Compound & Symmetry & Case & Functional & Remark & ν_res for phonon scattering [THz] \\
\hline
aluminum nitride & - & yttrium dopant on an aluminum site (Y_Al), neutral charge state & PBEsol (partly with r2SCAN force constants) + T-matrix & not checked against measurements & 3.6 \\
3C-SiC & F-43m & F on C's site, charge +3 & r2SCAN + T-matrix & not checked against measurements; the defect's scattering is probably a little low; a weak resonance can come from the cell's size; rough, as a distortion around the defect is nearly unstable & 3.7 \\
zincblende Ge0.5Si0.5 & - & erbium dopant on a silicon site (Er_Si), ordered structure, charge state +1, off-center Er & r2SCAN + T-matrix & not checked against measurements; rough, as its electronic state depends on the k-points; the real, disordered material conducts heat much less well; sensitive to a small gap between the defect's levels & 1.2 \\
indium phosphide & - & germanium dopant on an indium site (Ge_In), in the q = +1 charge state & r2SCAN + T-matrix & not checked against measurements; the defect's scattering is probably a little low; a weak resonance can come from the cell's size & 3.0 \\
C & Fd-3m & interstitial F, charge +1 & r2SCAN + T-matrix & not checked against measurements; rough, as an atom is too loosely held to be harmonic & 1.9 \\
diamond cubic Si & Fd-3m & interstitial Fe, charge +1, 3 unpaired electrons & HSE06 (partly with r2SCAN force constants) + T-matrix & not checked against measurements; leaves out scattering by the defect's spin or reorientation; rough, as its electronic state depends on the k-points & 2.5 \\
boron nitride & #216 & iron dopant on a boron site (Fe_B), charge q = 0, 2S = 5 & HSE06 (partly with r2SCAN force constants) + T-matrix & not checked against measurements; leaves out scattering by the defect's spin or reorientation & 7.1 \\
zincblende boron phosphide & - & oxygen at an interstitial site (O_i), neutral charge state & HSE06 (partly with r2SCAN force constants) + T-matrix & not checked against measurements; from a small supercell, whose images affect the defect strongly & 3.8 \\
beta-Si3N4 & P63/m & interstitial Li, charge +1 & r2SCAN + T-matrix & not checked against measurements; the defect's scattering is probably a little low; a weak resonance can come from the cell's size; this method makes the pure crystal's conductivity far too high; rough, as an atom is too loosely held to be harmonic & 3.2 \\
indium gallium zinc oxide & #160 & lanthanum dopant on a gallium site (La_Ga), ordered structure, neutral charge state & HSE06 (partly with r2SCAN force constants) + T-matrix & not checked against measurements; the real, disordered material conducts heat much less well & 2.0 \\
rutile tin dioxide & #136 & tungsten dopant on a tin site (W_Sn), in the q = +2 charge state & r2SCAN + T-matrix & not checked against measurements; the defect's scattering is probably a little low; a weak resonance can come from the cell's size; the change in the bonds probably reaches beyond the atoms calculated & 2.2 \\
magnesium oxide & - & selenium dopant on an oxygen site (Se_O), neutral charge state & PBEsol (partly with r2SCAN force constants) + T-matrix & not checked against measurements & 4.9 \\
gallium arsenide & - & nickel at an interstitial site (Ni_i), neutral charge state & r2SCAN + T-matrix & not checked against measurements & 3.5 \\
cubic BAs & F-43m & Sb on B's site, charge +1, 1 unpaired electron & r2SCAN + T-matrix & not checked against measurements; leaves out scattering by the defect's spin or reorientation & 1.8 \\
indium arsenide & - & lithium dopant on an indium site (Li_In), in the q = -2 charge state & r2SCAN + T-matrix & not checked against measurements; the defect's scattering is probably a little low; a weak resonance can come from the cell's size; the change in the bonds probably reaches beyond the atoms calculated; the host's gap nearly or wholly closes in this functional & 2.4 \\